PBEsol gives ordered InSe$_{0.25}$S$_{0.75}$ [Pm, monoclinic] a volume per atom of 23.7 Å3/atom.
SevenNet-0 (machine-learned potential) predicts that ordered NiGe$_{0.625}$Si$_{0.375}$ [Pm, monoclinic] (remark: without LO-TO splitting) has a highest phonon wavenumber at q = 0 (without LO–TO splitting) of 334 cm-1.